r2SCAN+rVV10 gives SrAu2Se2 [I4_1/amd] a distance to the convex hull of 64 meV per atom, an E_coh per atom of 3.92 eV per atom, a ρ of 8.13 g cm⁻³ and a ΔE_f with SOC of -0.905 eV per atom. r2SCAN+U predicts that Li2Fe(SO4)2 [P2_1/c] has a distance to the convex hull of 2 meV per atom and a ρ of 2.83 g cm⁻³.